Computed values

compound; symmetry; case; functional; remark; result
Mg3 S1 Se1 Te1; Imm2, #44; -; LAK; doubtful; directional harmonic mean hole mass ⟨1/m_h*⟩⁻¹ 0.736 m_e
ordered Hf₀.₂Zr₀.₈O₂; I4/mmm, #139; biaxially strained by -1.5% in the (001) plane; PBEsol; -; "directional harmonic mean hole mass ⟨1/m_h*⟩⁻¹ 0.726 m_e; strain energy per atom 10.19 meV atom⁻¹; average in-plane stress (tensile positive) -9.864 GPa"
B6P; R-3m; -; r²SCAN; doubtful; directional harmonic mean hole mass ⟨1/m_h*⟩⁻¹ 0.585 m_e
Na2CrO4; Cmcm; -; PBEsol; -; directional harmonic mean hole mass ⟨1/m_h*⟩⁻¹ 3.371 m_e
Ge1 Se4 Sr3; Pm3̄m, #221; -; r²SCAN; -; directional harmonic mean hole mass ⟨1/m_h*⟩⁻¹ 0.159 m_e
Al3 As2 P1; P3m1, #156; -; PBE+D3; -; directional harmonic mean hole mass ⟨1/m_h*⟩⁻¹ 0.270 m_e
O7 Sc1 Si2 Y1; C2/m, #12; C2 ordered phase, 67% dissimilar pairs; r²SCAN; doubtful; directional harmonic mean hole mass ⟨1/m_h*⟩⁻¹ 2.402 m_e
Al2 Ba1 O6 Ti1; P2₁/m, #11; -; PBEsol; -; directional harmonic mean hole mass ⟨1/m_h*⟩⁻¹ 1.438 m_e
MgZnO2; P4/mmm; -; LDA (VWN); -; directional harmonic mean hole mass ⟨1/m_h*⟩⁻¹ 0.733 m_e
Al1 B3 N4; C2/m, #12; biaxially strained by +1% in the (001) plane; AM05; -; directional harmonic mean hole mass ⟨1/m_h*⟩⁻¹ 2.048 m_e
ordered GaSe₀.₂₅S₀.₇₅; -; two-dimensional structure, uniaxially strained in-plane by +0.8%, normal to a shortest lattice vector; LDA; doubtful; directional harmonic mean hole mass ⟨1/m_h*⟩⁻¹ 3.434 m_e
LiScO2; P-6m2; -; LDA; -; directional harmonic mean hole mass ⟨1/m_h*⟩⁻¹ 0.756 m_e